Calculated properties

compound & symmetry & case & functional & remark & result \\
\hline
pristine MgO (100) facet & - & B atom (bonded to 3 Cl, and to O of the surface) of intact adsorbed BCl3, areal coverage of 0.71 per square nanometer & r2SCAN on r2SCAN+rVV10 geometries & a bond of the surface opens & Bader charge of B (ground state) 2.12 e; Bader charge of B (with the core hole, counting its charge) 0.99 e; adsorbate's gain of Bader electrons with the core hole (which overstates the charge transfer) 0.49 \\
B_i in amorphous Ta$_4$N$_5$ & - & largest interstitial voids as initial sites, relaxed, arithmetic mean over sites & r2SCAN & a learned potential made the glass & Bader charge of B (at the easiest hop's saddle) 0.65 e; Bader volume of B (at the easiest hop's saddle) 7.5 Å³; magnetic moment of B (at the easiest hop's saddle) 0.0 μB; distance from B to its nearest atom (at the easiest hop's saddle) 1.58 Å \\
hexagonal boron nitride & - & boron-on-nitrogen antisite defect, at the measured lattice, charge -2, atom: B with 4 B at 1.59 to 1.87 Å, part of the defect & r2SCAN & - & Bader charge of B (ground state) 0.78 e; change in the Bader charge of B (from the perfect crystal) -1.44 e \\
silicon carbide (SiC) & F$\bar{4}$3m & B on Si's site at the extrinsic stacking fault on (111), q = -1 & r2SCAN & - & Bader charge of B (on the site nearest the fault plane) 1.75 e; distance from B to its nearest atom (on the site nearest the fault plane) 1.766 Å; Bader charge of B (far from the fault) 1.74 e; distance from B to its nearest atom (far from the fault) 1.768 Å \\